hexagonal PtWS4 [P-6m2, no. 187] by PET-MAD-S 1.6 (machine-learned potential) (remark: doubtful: it includes the strain energy of another functional's geometry) => formation energy per atom -0.36 eV atom⁻¹
orthorhombic NbAg3Se4 [Imm2, no. 44] by PBE (remark: doubtful: it includes the strain energy of another functional's geometry) => formation energy per atom -0.25 eV atom⁻¹
trigonal Hg6S2Se3Te [P3m1, no. 156] by PET-MAD-S 1.6 (machine-learned potential) => formation energy per atom -0.22 eV atom⁻¹
WReS3Se [P3m1] by LDA (remark: doubtful: it includes the strain energy of another functional's geometry) => formation energy per atom -0.66 eV atom⁻¹
orthorhombic CdAs [Pbca, no. 61] by PET-OMAD-S (machine-learned potential) => formation energy per atom -0.05 eV atom⁻¹
rhombohedral Ni2Co15Gd2 [R-3m, no. 166] by PBE+U => formation energy per atom -0.09 eV atom⁻¹
monoclinic NiIrGeSi [Pm, no. 6] by PBEsol => formation energy per atom -0.50 eV atom⁻¹
orthorhombic LaSbN2Cl2 [Pmm2, no. 25] by PET-OMat-S (machine-learned potential) (remark: doubtful: it includes the strain energy of another functional's geometry) => formation energy per atom -0.75 eV atom⁻¹
monoclinic La8N4O3Se3 [Pm, no. 6] by PBEsol => formation energy per atom -2.14 eV atom⁻¹
trigonal PtSSe [P3m1, no. 156], ordered P3m1 structure with 38% unlike-atom pairs by PBE+D3(BJ) => formation energy per atom -0.39 eV atom⁻¹
orthorhombic SnTiSr2O6 [Amm2, no. 38] by PBEsol => formation energy per atom -2.76 eV atom⁻¹
WNbSe4, two-dimensional crystal by r2SCAN (remark: doubtful: it includes the strain energy of another functional's geometry) => formation energy per atom -0.76 eV atom⁻¹
hexagonal AlNb3N4 [P-6m2, no. 187] by PET-OMat-S (machine-learned potential) => formation energy per atom -1.03 eV atom⁻¹
V3PdCu3Mg [P4mm] by revPBE => formation energy per atom 0.05 eV atom⁻¹
tetragonal Mn2CuAuAs2 [P-4m2, no. 115] by PBE => formation energy per atom 0.02 eV atom⁻¹
hexagonal W3Cr2N5 [P-6m2, no. 187] by PET-OMat-S (machine-learned potential) => formation energy per atom -0.36 eV atom⁻¹
cubic GaCs3Cl6 [Fm-3m, no. 225] by MACE-MPA-0 (machine-learned potential) => formation energy per atom -1.76 eV atom⁻¹
RhCo [Fd-3m] by MACE-MPA-0 (machine-learned potential) => formation energy per atom 0.08 eV atom⁻¹
Pd2Au7Sn3 [P3m1] by PBE (remark: doubtful: it includes the strain energy of another functional's geometry) => formation energy per atom -0.11 eV atom⁻¹
rhombohedral Sb2SeTe2 [R3m, no. 160] by PET-OMAD-S+D3(BJ) (machine-learned potential) => formation energy per atom -0.15 eV atom⁻¹
tetragonal In2FBr [P4/mmm, no. 123] by PET-MAD-S 1.6 (machine-learned potential) => formation energy per atom -1.04 eV atom⁻¹
orthorhombic Bi2AuAg [Immm, no. 71] by SCAN (remark: doubtful: it includes the strain energy of another functional's geometry) => formation energy per atom 0.13 eV atom⁻¹
monoclinic PdZrNb2Si4 [Pm, no. 6] by PBEsol => formation energy per atom -0.58 eV atom⁻¹
orthorhombic In2BN3 [Cmc21, no. 36] by PET-OMAD-S+D3(BJ) (machine-learned potential) => formation energy per atom -0.33 eV atom⁻¹